First-principles data

* amorphous HfO2 with 6.7 OH per nm², after replacing 1.7 OH per nm² by Cl, reaction OH(surface) + HCl(g) → Cl(surface) + H2O(g), 1.20 nm² cell: rev-vdW-DF2//r2SCAN+rVV10 (remark: not checked against measurements; a rebuilt layer, which a real surface needn't reach; one patch of a glass that a learned potential made) mean reaction energy (from zero up to this coverage) -0.49 eV, mean reaction energy (from 0.8 per nm² up to this coverage) -0.34 eV
* Si0.5Ge0.5(100)-(2×1), with one Cl on each dimer atom, after adsorbing 6.5 O per nm², reaction H2O(g) → O(surface) + H2(g), 1.23 nm² cell: rev-vdW-DF2//r2SCAN+rVV10 (remark: r2SCAN+rVV10 missed its lab check on metals; a rebuilt layer, which a real surface needn't reach; one random arrangement of the alloy) mean reaction energy (from zero up to this coverage) -1.31 eV
* monolayer MoS2, after replacing 11.5 S per nm² by F, reaction S(surface) + 1/2 F2(g) → F(surface) + 1/2 S2(g), 1.40 nm² cell: r2SCAN+rVV10 (remark: not checked against measurements) mean reaction energy (from zero up to this coverage) -0.59 eV
* initially bare MgO(100) surface at HBr coverage of 11.4 nm⁻², reaction HBr(g) → HBr(surface, split or whole), 1.41 nm^2 surface supercell: RPA@PBEsol//r2SCAN+rVV10 (remark: not checked against measurements; a rebuilt layer, which a real surface needn't reach) mean reaction energy (from zero up to this coverage) -0.93 eV
* Ge(100) slab with O surface coverage of 6.3 atoms per square nanometre, built from the bare p(2×2) surface with buckled dimers, reaction O(g) → O(surface), 1.28 nm^2 surface supercell: RPBE//r2SCAN+rVV10 (remark: r2SCAN+rVV10 missed its lab check on metals; a rebuilt layer, which a real surface needn't reach) mean reaction energy (from zero up to this coverage) -5.26 eV
* Cl-substituted hydroxylated β-Ga2O3(010) (2.9 OH/nm² replaced, out of 5.8 terminal and 5.8 bridging OH/nm²), reaction OH(surface) + 1/2 Cl2(g) → Cl(surface) + 1/2 O2(g) + 1/2 H2(g), 1.37 nm^2 surface supercell: HSE06//r2SCAN+rVV10 (remark: not checked against measurements) mean reaction energy (from zero up to this coverage) 1.06 eV
* Mo(100) surface carrying 1.3 adsorbed chlorine atoms per nm², with no termination before adsorption, reaction HCl(g) → Cl(surface) + 1/2 H2(g), 0.79 nm^2 surface supercell: r2SCAN+rVV10 (remark: this method missed its lab check; a rebuilt layer, which a real surface needn't reach; r2SCAN+rVV10's magnetism here may be an artefact) mean reaction energy (from zero up to this coverage) -2.50 eV
* fluorinated α-Al2O3(0001) (15.3 bridging F nm⁻²) after exchange of 2.2 O nm⁻² for 2 F apiece, reaction O(surface) + F2(g) → 2 F(surface) + 1/2 O2(g), 1.37 nm^2 surface supercell: HSE06//r2SCAN+rVV10 (remark: not checked against measurements; a rebuilt layer, which a real surface needn't reach) mean reaction energy (from zero up to this coverage) -3.72 eV
* Ru(10-10) surface carrying 26.2 adsorbed oxygen atoms per nm², with no termination before adsorption, reaction 1/2 O2(g) → O(surface), 0.92 nm^2 surface supercell: rev-vdW-DF2//r2SCAN+rVV10 (remark: r2SCAN+rVV10 missed its lab check; a rebuilt layer, which a real surface needn't reach; r2SCAN+rVV10's magnetism here may be an artefact) mean reaction energy (from zero up to this coverage) -1.79 eV, mean reaction energy (from 17.4 per nm² up to this coverage) -1.20 eV
* Al(100) surface carrying 18.9 adsorbed hydrogen atoms per nm², with no termination before adsorption, reaction H(g) → H(surface), 1.27 nm^2 surface supercell: RPBE//r2SCAN+rVV10 (remark: r2SCAN+rVV10 missed its lab check) mean reaction energy (from zero up to this coverage) -2.13 eV
* H-terminated Si(100)-(2×1), one H per dimer atom, after substituting I for 3.4 H per nm², reaction H(surface) + 1/2 I2(g) → I(surface) + 1/2 H2(g), 1.18 nm^2 surface supercell: r2SCAN+rVV10 (remark: this method missed its lab check on metals) mean reaction energy (from zero up to this coverage) -1.01 eV
* initially clean anatase TiO2(101) after substitution of 5.2 O atoms per nm², each by 2 F, reaction O(surface) + F2(g) → 2 F(surface) + 1/2 O2(g), 1.16 nm^2 surface supercell: HSE06//r2SCAN+rVV10 (remark: not checked against measurements) mean reaction energy (from zero up to this coverage) -4.50 eV
* amorphous InGaZnO4 with 1.7 HBr nm⁻² adsorbed on the clean surface, reaction HBr(g) → HBr(surface, split or whole), 1.16 nm^2 surface supercell: HSE06//r2SCAN+rVV10 (remark: not checked against measurements; a rebuilt layer, which a real surface needn't reach; one patch of a glass that a learned potential made) mean reaction energy (from zero up to this coverage) -2.36 eV, mean reaction energy (from 0.9 per nm² up to this coverage) -2.16 eV
* pristine rutile SnO2(110) after substitution of 2 Cl for each of 3.1 O/nm², reaction O(surface) + 2 HCl(g) → 2 Cl(surface) + H2O(g), 1.29 nm^2 surface supercell: RPA@PBEsol//r2SCAN+rVV10 (remark: not checked against measurements; sensitive to the slab's thickness) mean reaction energy (from zero up to this coverage) -1.84 eV
* TiN(100) surface carrying 5.6 adsorbed fluorine atoms per nm², with no adsorbates beforehand, reaction F(g) → F(surface), 0.71 nm^2 surface supercell: rev-vdW-DF2//r2SCAN+rVV10 (remark: not checked against measurements) mean reaction energy (from zero up to this coverage) -5.38 eV
* NiAl(110) surface carrying 8.7 adsorbed iodine atoms per nm², with no adsorbates beforehand, reaction I(g) → I(surface), 0.92 nm^2 surface supercell: RPBE//r2SCAN+rVV10 (remark: r2SCAN+rVV10 missed its lab check; a rebuilt layer, which a real surface needn't reach) mean reaction energy (from zero up to this coverage) -1.76 eV
* initially bare (111)-oriented bixbyite In2O3 after a surface uptake of 6.8 × 10¹⁴ H atoms/cm², reaction H(g) → H(surface), 1.78 nm^2 surface supercell: RPBE//r2SCAN+rVV10 (remark: not checked against measurements; a rebuilt layer, which a real surface needn't reach; electrons probably enter the slab's conduction band, so it's sensitive to the cell and method) mean reaction energy (from zero up to this coverage) -2.41 eV
* Cu(100) surface carrying 7.9 adsorbed oxygen atoms per nm², with no termination before adsorption, reaction O(g) → O(surface), 1.01 nm^2 surface supercell: RPBE//r2SCAN+rVV10 (remark: r2SCAN+rVV10 missed its lab check) mean reaction energy (from zero up to this coverage) -4.20 eV
* Ag(100) surface carrying 0.8 adsorbed bromine atoms per nm², with no termination before adsorption, reaction Br(g) → Br(surface), 1.33 nm^2 surface supercell: rev-vdW-DF2//r2SCAN+rVV10 (remark: r2SCAN+rVV10 missed its lab check) mean reaction energy (from zero up to this coverage) -2.96 eV
* AlN(10-10) surface carrying 19.4 adsorbed fluorine atoms per nm², with no adsorbates beforehand, reaction 1/2 F2(g) → F(surface), 0.93 nm^2 surface supercell: HSE06//r2SCAN+rVV10 (remark: not checked against measurements; a rebuilt layer, which a real surface needn't reach) mean reaction energy (from zero up to this coverage) -3.75 eV, mean reaction energy (from 13.0 per nm² up to this coverage) -3.37 eV
* initially bare β-Si3N4(10-10), after adsorbing 6.0 Cl per nm², reaction Cl(g) → Cl(surface), 1.32 nm² cell: HSE06//r2SCAN+rVV10 (remark: not checked against measurements; a rebuilt layer, which a real surface needn't reach) mean reaction energy (from zero up to this coverage) -3.40 eV
* initially bare NiSi(010) surface (Pnma, shortest axis b) at an adsorbed F coverage of 0.9 nm⁻², reaction HF(g) → F(surface) + 1/2 H2(g), 1.13 nm^2 surface supercell: RPBE//r2SCAN+rVV10 (remark: not checked against measurements; a rebuilt layer, which a real surface needn't reach; the starting surface has a lower form) mean reaction energy (from zero up to this coverage) -1.46 eV
* HF/α-MoO3(010) adsorption system (0.8 molecules nm⁻², initially clean surface), reaction HF(g) → HF(surface, split or whole), 1.29 nm^2 surface supercell: (RPA+rSE)@PBEsol//r2SCAN+rVV10 (remark: not checked against measurements; rSE may overbind here; the slab may be too thin) mean reaction energy (from zero up to this coverage) -0.29 eV
* (0001) face of 4H-SiC, each outermost silicon atom capped by one OH, after exchanging 6.1 OH per square nanometer for chlorine, reaction OH(surface) + HCl(g) → Cl(surface) + H2O(g), 0.98 nm^2 surface supercell: (RPA+rSE)@PBEsol//r2SCAN+rVV10 (remark: r2SCAN+rVV10 missed its lab check on metals; on the hexagonally stacked one of this polytype's two terraces; the starting surface has a lower form) mean reaction energy (from zero up to this coverage) 0.46 eV
* Pt(111) surface carrying 5.0 adsorbed iodine atoms per nm², with no termination before adsorption, reaction 1/2 I2(g) → I(surface), 0.80 nm^2 surface supercell: RPBE//r2SCAN+rVV10 (remark: r2SCAN+rVV10 missed its lab check; r2SCAN+rVV10's magnetism here may be an artefact) mean reaction energy (from zero up to this coverage) -0.94 eV, mean reaction energy (from 3.7 per nm² up to this coverage) -0.63 eV
* α-cristobalite SiO2(101) carrying 4.9 Q3 silanols per nm², with 3.7 OH per nm² exchanged for Cl, reaction OH(surface) + 1/2 Cl2(g) → Cl(surface) + 1/2 O2(g) + 1/2 H2(g), 1.63 nm^2 surface supercell: RPBE//r2SCAN+rVV10 (remark: not checked against measurements) mean reaction energy (from zero up to this coverage) 1.61 eV
* Ir(111) surface carrying 11.8 adsorbed iodine atoms per nm², with no termination before adsorption, reaction I(g) → I(surface), 0.76 nm^2 surface supercell: rev-vdW-DF2//r2SCAN+rVV10 (remark: r2SCAN+rVV10 missed its lab check; a rebuilt layer, which a real surface needn't reach) mean reaction energy (from zero up to this coverage) -2.03 eV
* rearranged form of bare C54-TiSi2(001), after adsorbing 0.6 H per nm², reaction H(g) → H(surface), 1.57 nm^2 surface supercell: r2SCAN+rVV10 (remark: not checked against measurements) mean reaction energy (from zero up to this coverage) -2.71 eV
* initially bare InP(110) surface at HBr coverage of 2.0 nm⁻², reaction HBr(g) → HBr(surface, split or whole), 1.47 nm^2 surface supercell: RPBE//r2SCAN+rVV10 (remark: r2SCAN+rVV10 missed its lab check on metals) mean reaction energy (from zero up to this coverage) -1.25 eV, mean reaction energy (from 0.7 per nm² up to this coverage) -1.29 eV
* initially bare (-111)-oriented monoclinic ZrO2 with 0.8 × 10¹⁴ S atoms/cm² incorporated in place of O, reaction O(surface) + 1/2 S2(g) → S(surface) + 1/2 O2(g), 1.33 nm^2 surface supercell: rev-vdW-DF2//r2SCAN+rVV10 (remark: not checked against measurements) mean reaction energy (from zero up to this coverage) 1.30 eV
* W(110) surface carrying 21.2 adsorbed fluorine atoms per nm², with no termination before adsorption, reaction HF(g) → F(surface) + 1/2 H2(g), 0.85 nm^2 surface supercell: RPBE//r2SCAN+rVV10 (remark: r2SCAN+rVV10 missed its lab check; a rebuilt layer, which a real surface needn't reach) mean reaction energy (from zero up to this coverage) -0.58 eV